Computed values

Formula & System & Theory & Remark & Reactant adsorption energy (negative if bound) [eV] & Reaction energy after byproduct desorption, relative to the separated reactants [eV] & Reaction energy from separated reactants to separated products at the most favorable site found [eV] & net energy change for adsorption plus surface reaction, starting from separated reactants and excluding product desorption [eV] & Gaseous product desorption energy [eV] \\
\hline
α-cristobalite SiO₂(101) slab with 4.9 single Si–OH groups per square nanometer of surface & reaction Y-O-H* + LaCp3 → Y-O-La(C5H5)2* + CpH (next cycle's ligand exchange; following O-H* + YCp3 → O-Y(C5H5)2* + CpH and then O-Y(C5H5)2* + H2O → O-Y(C5H5)(OH)* + CpH and then O-Y(C5H5)(OH)* + H2O → O-Y(OH)2* + CpH; the grafted Y is bonded to three O and one OH of the surface), periodic cell with a 1.63 nm² cross section & HSE06-D3(BJ)//r2SCAN+rVV10 & not checked against measurements; a surface group had already gained or lost an atom, unlike in the equation; the starting fragment isn't quite the equation's & -1.95 & -0.25 & -0.89 & -0.94 & 0.69 \\